We ran ωB97M-V/SMD//B3LYP-D4 on the reaction intermediate of aqueous Sn–N bond cleavage by H3PO4 in Sn(OH)3-NHSn(OH)3, a molecular cluster representing the oxidized surface of Sn nitride (3 further explicit waters, etchant at 1 mol/L, a path on which the metal first binds the new group; at this point: with the bond whole and a new group other than water on the metal) and found that its Wiberg bond order between the central Sn and the leaving N is 0.52.
When N adatom on Mo(110) precovered with 2.7 CH2CHCH2 per nm² (1.12 nm² of surface per periodic cell) is calculated with rev-vdW-DF2, the shortest N-Mo distance (adsorbate N, surface Mo) is 1.96 angstrom.
When single Pb atom on free-standing monolayer 1H-TaS2 with one S of the top layer substituted by O (relaxed adsorption geometry, approach from above, periodic sheet of 48 atoms) is calculated with rev-vdW-DF2, the electron work function at the surface on the atom's side is 5.19 eV.
When an interface-adjacent O vacancy for o-Hf0.5Zr0.5O2(100) on a-Al2O3 (2.9 Å into the amorphous Al2O3 from interface 2, at a site bonded to 3 Al, Fermi level at the VBM of orthorhombic Hf0.5Zr0.5O2, against O2 molecules) is calculated with DFT-HSE06 (remark: one site in one model; a lower structure may be missing; not checked against measurements), the defect formation energy in charge state +2 is -3.74 eV.
When the reaction Al(C2H5)3* + ZrCpCl3* → Al(C2H5)3Cl* + ZrCpCl2* on Al-terminated D023-ZrAl3(110) is calculated with harmonic transition-state theory on RPBE//rev-vdW-DF2, the log10(k_f/s⁻¹) at 200 °C, per site at unit coverages is 5.2, the log10(k_f/s⁻¹) at 300 °C, per site at unit coverages is 6.6, the log10(k_f/s⁻¹) at 400 °C, per site at unit coverages is 7.5 and the log10 of the reverse rate coefficient in s⁻¹ per surface site at 300 °C, for unit coverages of the reacting species is 0.3.
When Si–O scission in Si(OH)2F-OH by H2F3⁻(aq) (3 extra explicit H2O, [etchant] = 1 M, associative pathway) is calculated with ωB97M-V/SMD//B3LYP-D4 (remark: this method missed its lab check), the gas-phase ΔE_el part of the activation Gibbs energy at 25 °C is -114.4 kJ/mol, the implicit-solvent correction to the activation free energy at 25 °C is 71.6 kJ/mol, the contribution of the zero-point energy change to the free energy of activation at 25 °C is 15.1 kJ/mol, the thermal enthalpy contribution to the Gibbs free energy of activation at 25 °C is -2.9 kJ/mol and the −TΔS contribution to ΔG‡ at 25 °C is 59.4 kJ/mol.
We ran DFT-r2SCAN on an O atom (bonded to 2 Ga and 1 Zn; 3.97 Å from the defect) at interstitial H (charge +1; as a hydroxyl; nearest metals Zn at 2.3 Å, Ga at 2.4 Å, Ga at 2.9 Å, Zn at 3.0 Å and Ga at 3.1 Å) in amorphous Ga-Zn-O with Ga:Zn = 2:1 (remark: not checked against measurements; a learned potential made the glass; includes a lasting rearrangement of the glass; without the cell's charged background, about 0.2 eV higher per unit of positive charge; with the core hole its sign may differ) and found that its initial-state chemical shift of the O 1s binding energy from its mean in the defect-free film is 0.33 eV and its ΔE_B(O 1s, initial state) with respect to the same site in the defect-free cell is 0.38 eV.
When an O atom (bonded to 1 In and 3 Zn; 3.51 Å from the defect) at an O vacancy (charge +2; the missing O was bonded to 4 Zn; nearest metals Zn at 1.9 Å, Zn at 2.1 Å, Zn at 2.4 Å, Zn at 2.9 Å and Zn at 2.9 Å) in amorphous In-Zn-O with In:Zn = 1:3 is calculated with DFT-r2SCAN (remark: not checked against measurements; a learned potential made the glass; without the cell's charged background, about 0.2 eV higher per unit of positive charge; with the core hole its sign may differ), the initial-state chemical shift of the O 1s binding energy from its mean in the defect-free film is -0.30 eV and the ΔE_B(O 1s, initial state) with respect to the same site in the defect-free cell is 0.03 eV.
We ran r2SCAN on r2SCAN+rVV10 geometries on the reaction S-S + HCl → S-Cl + H-S of one molecule with one S-S bond in amorphous GeS2 (at one 2.06 Å bond picked for a low transition state, with the attacked S bonded to 1 S and 1 Ge, and the leaving S to 2 S at an angle of 107° to the bond) (remark: barely checked against measurements; a learned potential made the glass; probably about 0.2 eV too low, to judge by coupled cluster on molecules; the highest of 3 saddles; a higher saddle may lie on the way) and found that its saddle-point energy (isolated molecule + pristine glass taken as zero) is 1.34 eV and its activation barrier ΔE‡ referenced to the molecule's most stable precursor state at the bond is 1.24 eV.
We ran ωB97X-D3(BJ) on the gas-phase reaction WBr4Cl + HCl → WBr3Cl2 + HBr and found that its distance between the W and Br atoms of the reacting bond in the first reactant is 2.38 angstrom, its W-Br Mayer BO (reacting bond, reactant 1) is 1.21, its Hirshfeld charge q_W in reactant 1 is 0.41 e, its bond distance d(H–Cl) (reactant 2, reacting bond) is 1.28 angstrom and its Mayer bond order of the second reactant's reacting hydrogen–chlorine bond is 0.99.
When Ga on Hf's site next to Ta on Hf's site in HfZrO4 (Pc) (polar orthorhombic phase, Hf and Zr in alternate (001) planes, charge +1, spin 1/2, about C1 symmetry, nucleus: Ta with 7 O at 1.92 to 2.27 Å, part of the defect, 4.22 Å from the atom with the most spin) is calculated with DFT-HSE06 (remark: transition-metal guests' couplings missed their lab check; a lower, rearranged state exists; the isotropic part lacks core polarization; in a test radical the isotropic part was over 25% off the all-electron value), the anisotropic hf constant b(¹⁸¹Ta) (defined by A∥ = a + 2b) is 0.39 MHz.
When Ru(CH3)Cl3 adsorbed on Al/Ru-terminated RuAl(110) is calculated with rev-vdW-DF2 (remark: this method missed its lab check), the formation energy taking Ru(s), CH4(g), HCl(g) and H2(g) as the reference states is -2.44 eV.
When S-doped GaP (F-43m, 6.25% of P sites substituted, 1.5×10²¹ cm⁻³) (periodically doped with neutral impurities, r2SCAN cell parameters from before doping, excluding SOC) is calculated with TASK on r2SCAN geometries (remark: not checked against measurements), the E(lowest split CBM level, doped) − E_CBM(undoped) is -0.124 eV, the unfolding weight of the lowest-energy CBM sublevel is 86 %, the conduction band edge shift ΔE_c on doping (second-lowest split level) is 0.272 eV and the Bloch spectral weight of the next-to-lowest level of the split CB edge is 8 %.
We ran r2SCAN+rVV10 on HfO2 in the antipolar Pbca structure, dual-substituted on the cation sublattice with 6.25% Al and 6.25% Nb (in-plane cell vectors of the polar phase's (001) plane scaled by 0% biaxial strain, own orientation of lowest energy, one special quasi-random Hf28Al2Nb2O64 cell) (remark: not checked against measurements) and found that its calculated bandgap energy (counting any defect levels) is 3.47 eV.
We ran PBEsol on HSE06 geometries on a gold substitutional complexed with the vanadium interstitial in Si (silicon) (charge 0, spin 1, about C3v symmetry, nucleus: Si with 4 Si at 2.32 to 2.42 Å and 1 V at 2.51 Å, 2.51 Å from the atom with the most spin, mean of 3 alike) and found that its integrated spin magnetization in the atom's Voronoi volume is 0.060 electrons.
We ran transition-state theory on ωB97M-V//PBE0-D3(BJ) on the gas-phase reaction Pt(Me-amd)2 + H2O → Pt(OH)(Me-amd) + HMe-amd (Me-amd: N,N'-dimethylacetamidinato) (remark: not checked against measurements; the saddle lies below the separated products; the barrier from the reactants' complex may be much higher) and found that its decadic logarithm of the rate per molecule (s⁻¹) at T = 400 °C with 100 Pa of the co-reactant is -2.6.
We ran DFT-r2SCAN on a Ga atom (bonded to 4 O; 3.66 Å from the defect) (the higher in shift of 2 such) at interstitial H (charge -1; as H on metal; nearest metals Ga at 1.6 Å, Ga at 2.4 Å, Zn at 3.0 Å, Zn at 3.2 Å and Zn at 3.3 Å) in amorphous Ga-Zn oxide (Ga:Zn = 1:2) (remark: not checked against measurements; a learned potential made the glass; usually not the lowest form at this charge; includes a lasting rearrangement of the glass; without the cell's charged background, about 0.2 eV higher per unit of positive charge; with the core hole its sign may differ) and found that its initial-state chemical shift of the Ga 1s binding energy from its mean in the defect-free film is 0.26 eV and its ΔE_B(Ga 1s, initial state) with respect to the same site in the defect-free cell is 0.06 eV.
We ran r2SCAN-D4//ωB97X-D3(BJ) on the gas-phase abstraction Co(Me-amd)2 + CH3 → Co(CH3NC(CH3)NCH2)(Me-amd) + CH4 (Me-amd: N,N'-dimethylacetamidinate) (remark: the same calculation in ωB97M-V missed its lab check on transition metals' reaction enthalpies; spin-contaminated) and found that its reaction enthalpy ΔH_r (298 K) is -107.7 kJ/mol.
When Al on Si's site next to B on Si's site in 3C-SiC (F-43m) (in its lowest form at each charge) is calculated with DD-r2SCAN (remark: not checked against measurements), the ε(0/1-) − E_v is 0.61 eV, the dε(0/-1)/dP, referenced to the VBM is -8 meV/GPa and the pressure coefficient of E_C − ε(0/-1) is 6 meV/GPa.
We ran DD-PBE0 on one added water molecule, intact or split into two hydroxyls, in amorphous In-Ga oxide (In:Ga = 2:1) (at a site beside a void where it rests at charge 0 as two hydroxyls, with O bonded to Ga at 2.05 Å, In at 2.15 Å, In at 2.35 Å, and O bonded to Ga at 2.10 Å, In at 2.13 Å, In at 2.23 Å, Fermi level at the conduction band minimum, against water vapour) (remark: a learned potential made the glass; not checked against measurements, and a related check on crystals missed; without dispersion; one site in one model) and found that its formation energy in charge state 0 is -0.38 eV.
We ran RPBE//rev-vdW-DF2 on the reaction Ni(Me-amd)2(g) + 3 Al(CH3)3(g) → NiAl(s) + 2 Al(Me-amd)(CH3)2(g) + 5 CH3(g) (Me-amd: N,N'-dimethylacetamidinate) (remark: this method missed its lab check, putting depositions too far uphill) and found that its electronic energy change of the reaction, ΔE is 3.45 eV, its free energy of reaction, ΔG_r, at 200 °C and a partial pressure of 1 bar for each gas is 1.29 eV, its free energy of reaction, ΔG_r, at 300 °C and a partial pressure of 1 bar for each gas is 0.91 eV and its free energy of reaction, ΔG_r, at 400 °C and a partial pressure of 1 bar for each gas is 0.54 eV.
We ran DFT-PBEsol on cation-codoped polar orthorhombic Hf0.5Zr0.5O2 containing Sc (3.12% of cation sites) and P (3.12% of cation sites) (stress-free, one SQS (Hf15Zr15ScPO64), homogeneous switching, polar layers become spacers and spacers become polar) (remark: the same calculation in r2SCAN+rVV10 missed its lab check; real films switch at far lower fields) and found that its intrinsic switching field from the maximum slope of the energy path, forward is 19.4 MV/cm and its intrinsic coercive field from the maximum slope of the switching path, backward is 19.0 MV/cm.
When a Ga atom (bonded to 5 O; 3.98 Å from the defect) at interstitial H (charge -1; as H on metal; nearest metals Ga at 1.7 Å, In at 1.8 Å, Ga at 2.3 Å, In at 2.8 Å and Ga at 3.6 Å) in amorphous In-Ga oxide (In:Ga = 1:5) is calculated with DFT-r2SCAN (remark: not checked against measurements; a learned potential made the glass; usually not the lowest form at this charge; without the cell's charged background, about 0.2 eV higher per unit of positive charge; with the core hole its sign may differ), the initial-state chemical shift of the Ga 1s binding energy from its mean in the defect-free film is 0.30 eV and the ΔE_B(Ga 1s, initial state) with respect to the same site in the defect-free cell is 0.04 eV.
When the reaction O-SnMe(NMe2)2* + NH3 → O-SnMe(NH2)(NMe2)* + HNMe2 (co-reactant's ligand exchange; following O-H* + SnMe(NMe2)3 → O-SnMe(NMe2)2* + HNMe2; the grafted Sn is bonded to one O of the surface) on α-cristobalite SiO2(101) surface with 4.9 single silanol groups/nm² (calculated in a cell of 1.63 square nanometers) is calculated with rev-vdW-DF2//r2SCAN+rVV10 (remark: not checked against measurements), the energy of adsorption of the unreacted species (exothermic taken as negative) is -0.62 eV, the energy of the separated products relative to the separated reactants is 0.06 eV, the final-state energy with the by-product desorbed, referenced to the isolated reactants (best site found) is -0.04 eV, the reaction energy from isolated reactants to adsorbed products (before desorption) is -0.81 eV and the volatile by-product desorption energy is 0.87 eV.